Compound  Space group  Case  Functional  Remark  Result  experiment
Sn3Si7  R3m  -2% biaxial strain in the (0001) plane  DFT (r2SCAN)  doubtful  electronic DOS in a window of about ±0.2 eV centered on the Fermi energy 0.068 states/eV per atom  -
ordered Al2Se1.5Te1.5  P2/m  +1.5% biaxial strain in the (001) plane  PBE+D3(BJ)+SOC  -  electronic DOS in a window of about ±0.2 eV centered on the Fermi energy 0.178 states/eV per atom  -
CoIn3  P63/mmc  -  WC  doubtful  electronic DOS in a window of about ±0.2 eV centered on the Fermi energy 0.760 states/eV per atom  -
Sn6Ge3Si  R3m  +0.8% biaxial strain in the (0001) plane  DFT (PBE)  -  electronic DOS in a window of about ±0.2 eV centered on the Fermi energy 0.149 states/eV per atom; strain energy per atom 0.969 meV atom⁻¹; mean in-plane normal stress in the tension-positive convention 0.704 GPa  -
Pd2CuSn  P-6m2  -  LAK  -  electronic DOS in a window of about ±0.2 eV centered on the Fermi energy 0.370 states/eV per atom; average band velocity magnitude at EF 6.854 10⁵ m/s  -
ordered CuSe0.5Te0.5  P-6m2  -  DFT (r2SCAN)  -  electronic DOS in a window of about ±0.2 eV centered on the Fermi energy 0.551 states/eV per atom; average band velocity magnitude at EF 6.422 10⁵ m/s  -
B2 cobalt monoaluminide  -  -  DFT (PBE)  -  electronic DOS in a window of about ±0.2 eV centered on the Fermi energy 0.408 states/eV per atom; average band velocity magnitude at EF 3.253 10⁵ m/s  -
CoPd  P4/mmm  +1% biaxial strain in the (001) plane  vdW-DF  -  electronic DOS in a window of about ±0.2 eV centered on the Fermi energy 1.309 states/eV per atom; average band velocity magnitude at EF 3.106 10⁵ m/s; spin polarisation in the vicinity of the Fermi level -80.76 %; highest spin moment of any atom 1.860 μB  unstrained CoPd (phase not stated): ordered moment 2 μB (for Co, neutron diffraction)
CrMoO6  P4/mmm  at 5 GPa  DFT (PBE)  -  electronic DOS in a window of about ±0.2 eV centered on the Fermi energy 0.416 states/eV per atom; spin polarisation in the vicinity of the Fermi level -36.03 %; highest spin moment of any atom 0.290 μB  -
ordered PtGe0.5Si0.5  P4/mmm  on the lattice of Ni2GeSi  DFT (PBE)  -  electronic DOS in a window of about ±0.2 eV centered on the Fermi energy 0.341 states/eV per atom; average band velocity magnitude at EF 8.624 10⁵ m/s  -
Ge2SbGaTe5  P3m1  +2.4% uniaxial strain along [0001]  DFT-LDA  -  electronic DOS in a window of about ±0.2 eV centered on the Fermi energy 0.335 states/eV per atom  -
Eu2AgCuAs2  P-6m2  -  DFT (PBE)  doubtful  electronic DOS in a window of about ±0.2 eV centered on the Fermi energy 0.071 states/eV per atom; spin polarisation in the vicinity of the Fermi level 80.07 %  -